Simulation summary

* AlAgNi (space group I4mm), in the NiCuAl lattice: GGA-PBE average DOS within approximately ±0.2 eV of the Fermi level 0.371 states/eV per atom, mean carrier speed at the Fermi energy 7.884 10⁵ m/s
* AuLuGe (space group P63mc): r²SCAN (remark: doubtful) average DOS within approximately ±0.2 eV of the Fermi level 0.104 states/eV per atom
* TaMoCN (space group P4/mmm): GGA-PBEsol average DOS within approximately ±0.2 eV of the Fermi level 0.522 states/eV per atom, mean carrier speed at the Fermi energy 6.536 10⁵ m/s, Drude plasma energy ħω_p averaged over directions 8.218 eV, bare in-plane plasma frequency ωp,ab 9.198 eV, ωp ∥ c 5.778 eV, directionally averaged resistivity–mean free path product 5.391 10⁻¹⁶ Ω m²
* AlCuPt (space group Imm2), in the NiCuAl lattice: DFT-LDA average DOS within approximately ±0.2 eV of the Fermi level 0.241 states/eV per atom, mean carrier speed at the Fermi energy 9.650 10⁵ m/s